DFT results

ZnVO(AsO₄) in Pnma by r²SCAN => Zn 3d PDOS per atom integrated over occupied states 9.9, occupied Zn 3d band centre relative to the VBM -6.43 eV, V 3d PDOS per atom integrated over occupied states 3.1, occupied V 3d band centre relative to the VBM -2.49 eV, As 4s PDOS per atom integrated over occupied states 0.5, occupied As 4s band centre relative to the VBM -11.36 eV
Mg₄In₃ in P6₃/m by r²SCAN => hyperbolic bandwidth 0.00 eV, interband ε2 averaged over 800–2500 nm 97